Calculated properties

[HISS] (10-10)-oriented hexagonal Zr2Fe3Si surface in #194, t_film = 12.8 Å (remark: doubtful: it includes the strain energy of another functional's geometry): surface energy γ = 1.95 J m⁻²
[PBEsol] Cs3SO4F in P-43m, neutral O interstitial, 36-atom cell: calculated largest spacing between adjacent energy levels near the Fermi level = 3.737 eV, calculated E_LUMO − E_HOMO = 0.000 eV
[PBEsol] (010)-oriented monoclinic Ag2InSe2S surface in #9, t_film = 18.7 Å: DOS within ~0.2 eV of EF = 0.593 states/eV per atom
[r²SCAN] orthorhombic Ta4GaAlC2 in #38: length of lattice vector a = 13.77 Å, b lattice parameter = 3.091 Å, unit cell dimension c = 5.359 Å, density ρ = 12.30 g/cm3, ⟨dNN⟩ = 2.340 Å, mean bond length at the Al site for 12-fold coordination = 2.972 Å
[MS-PBEl] orthorhombic ScTiCu4Al2 in #70, neutral Cu vacancy defect (Vac_Cu), 32 atoms/cell: DOS within ~0.4 eV of EF = 0.334 states/eV per atom
[SCAN+rVV10] (001)-oriented tetragonal MoIr2 surface in #141, t_film = 11.5 Å: work function = 5.27 eV
[r²SCAN+D3(BJ)] monoclinic Sc4Al3N7 in #8, S on the N site (S_N) (site 4 of 7), 1/21 substitution (remark: doubtful): energy of substitution = 2.35 eV
[r²SCAN] Sc3Rh2Cu in P2/m: length of lattice vector a = 4.591 Å, b lattice parameter = 3.185 Å, unit cell dimension c = 7.260 Å, density ρ = 6.658 g/cm3, ⟨dNN⟩ = 2.786 Å, mean bond length at the Rh site for 8-fold coordination = 2.791 Å
[PBEsol] MgGa5AlN2P5 in P1, far pair (remark: doubtful): pair interaction energy (negative = attractive) = -1.184 eV
[PBEsol] (10-10)-oriented rhombohedral Ti3W3Al2 surface in #155, t_film = 10.2 Å: surface energy γ = 2.44 J m⁻²
[HSE06] rhombohedral CsSrCaO6I in #146: calculated bandgap = 4.22 eV
[HSE12] (11-20)-oriented rhombohedral BeCd3S2Te2 surface in #160, t_film = 6.3 Å: electron affinity (EA) = 3.48 eV
[PBEsol] triclinic IrCu6 in #2: calculated bandgap = 0.00 eV
[HSE06] monoclinic Cd8Te3Se4S in #8: E_f = -0.67 eV per atom
[PBEsol] Rb2NbO3F, (100) film, about 10 Å thick, with K for the outermost Rb: calculated minimum direct energy gap = 1.413 eV
[r²SCAN+D3(BJ)] HfNb2Se6 in C2/m, sheet, 2 layers: energy of cleavage = 0.46 J m⁻²